Simulation summary

In3Al3N5P in P3m1, +1.6% biaxial strain in the (0001) plane / r²SCAN / density of states within about 0.4 eV of the Fermi energy: 0.070 states/eV per atom / average of the two in-plane principal stresses (tension taken as positive): 3.649 GPa
CoAl2 in I4/mmm / PBEsol / density of states within about 0.4 eV of the Fermi energy: 0.562 states/eV per atom
Bi2Se in P-3m1, +1% biaxial strain in the (0001) plane, other dimensions held / r²SCAN+D3(BJ) / density of states within about 0.4 eV of the Fermi energy: 0.509 states/eV per atom / average of the two in-plane principal stresses (tension taken as positive): 0.929 GPa
monoclinic W3MoTe8 in #6, +1.12% shear strain between [001] and [100] / rev-vdW-DF2 / density of states within about 0.4 eV of the Fermi energy: 0.309 states/eV per atom
trigonal Ga3N2P in #156 / MS2 / density of states within about 0.4 eV of the Fermi energy: 0.043 states/eV per atom
trigonal TiCo6Pb3Si3 in #156, on the lattice of TiCo6Ge3Si3 / AM05 / density of states within about 0.4 eV of the Fermi energy: 0.754 states/eV per atom
monoclinic EuSrO2 in #10 / r²SCAN / density of states within about 0.4 eV of the Fermi energy: 0.432 states/eV per atom / spin polarisation in the vicinity of the Fermi level: 81.14 % / maximum atom-resolved spin moment: 6.657 Bohr magnetons
monoclinic NbW2Mo in #10 / SCAN / density of states within about 0.4 eV of the Fermi energy: 0.410 states/eV per atom